- Mg2C3 (C2/m), -1.5% biaxial strain in the (100) plane: r2SCAN+rVV10 energy relative to the unstrained cell 2.560 meV/atom, mean in-plane stress, positive in tension -2.488 GPa
- InGa3P2Sb2 (R3m), +4.5% shear strain between [11-20] and [1-100]: SOGGA energy relative to the unstrained cell 5.326 meV/atom, shear stress 1.384 GPa